| Compound | Space group | System | Theory | Remark | Result |
|---|---|---|---|---|---|
| Sc-Hf compound ScHf₃ | P6₃/mmc, hexagonal | start: r²SCAN | G0W0@r2SCAN | - | G0W0 quasiparticle lifetime of electrons 2 eV above the Fermi level 4.6 fs; electron λ_inel (2 eV, G₀W₀) 1.2 nm; G0W0 quasiparticle lifetime of holes 2 eV below the Fermi level 2.5 fs; inelastic mean free path (IMFP) of 2 eV holes from G₀W₀ 0.9 nm; electron λ_inel (5 eV, G₀W₀) 0.3 nm |
| InSn3 | P-4m2 | - | r²SCAN | - | G-modulus 13 GPa; modulus of elasticity 35 GPa |
| Cu2BeGeS4 | I-4 | - | r²SCAN | - | calculated density 4.08 g cm⁻³; ΔE vs. competing phases -1 meV per atom; cohesive energy (E_coh) 4.03 eV atom⁻¹ |
| lithium vanadium tungsten sulfide (LiVWS₄) | Pmma, orthorhombic | - | r2SCAN+rVV10 | - | bulk modulus 72 GPa |
| Li-Hf-Pt-Ga compound LiHfPtGa | F-43m, cubic | - | MPB, on r2SCAN with the gap of HSE06 | - | minimum center-to-center spacing of two waveguides at a wavelength of 1550 nm 841 nm |
| Bi₂Sn₂PbAu₃Pt₂Sc₅ | Imm2, orthorhombic | temperature: 300, bands: hse06, carriers: holes, doping: 19 | perturbation theory (r2SCAN) | - | electronic contribution to the dielectric constant as entered in AMSET 22.9 |
| β-NbBiO₄ | - | - | MPB, on r2SCAN with the gap of HSE06 | - | minimum center-to-center spacing of two waveguides at a wavelength of 450 nm 531 nm |
| barium lutetium yttrium oxide (Ba₃Lu₂Y₂O₉) | R3, rhombohedral | temperature: 300 | Boltzmann equation in PET-MAD, on a structure that the potential relaxed and DFT didn't | - | mean LTC at 300 K (phonon Boltzmann equation, machine-learned force field) 1.54 W/(m K); mean lattice contribution to the thermal conductivity at 300 K with all elements monoisotopic (Boltzmann equation, machine-learnt potential) 1.54 W/(m K); mean relative phonon linewidth at 300 K (BTE, machine-learning potential) 5.02 %; off-diagonal share of the lattice thermal conductivity at 300 K in an MLIP-based BTE calculation 32.39 %; four-phonon scattering fraction for heat-carrying phonons at 300 K (BTE, MLIP) 9.4 %; Λ50 at 300 K (phonon BTE, MLIP) 8.7 nm |
| RhGeTe | Pbca, orthorhombic | - | r²SCAN | - | bulk modulus 119 GPa |
| Ga₂OSe₂ | Cmc2₁, orthorhombic | - | r2SCAN+rVV10 | - | G-modulus 23 GPa; modulus of elasticity 53 GPa |
| strontium calcium tin oxide (SrCaSn₂O₆) | Pmc2₁, orthorhombic | (100)-oriented surface | r²SCAN | - | surface energy σ 1.34 J m-2 |
| cesium barium antimonide (Cs₂BaSb) | F-43m, cubic | - | r2SCAN, for the best-conducting or the mean polarisation | above a zero of ε1 at 1.34 eV that is too damped to count | lowest plasmon energy for the most conductive or the average polarisation 4.42 eV |
| V₄Ba₆SeS₁₅ | Cc, monoclinic | - | HSE | - | calculated smallest direct gap 2.46 eV |
| CaThNb2O8 | C2 | - | r²SCAN | - | bulk modulus 126 GPa |
| calcium tantalum oxide (Ca₄Ta₂O₉) | P-3c1, trigonal | - | HSE | - | calculated band gap Eg 6.28 eV |
| yttrium zirconium sulfide (Y₂ZrS₅) | Pnma, orthorhombic | - | r2SCAN+rVV10 | - | magnetization M 0.00 Bohr magnetons per atom |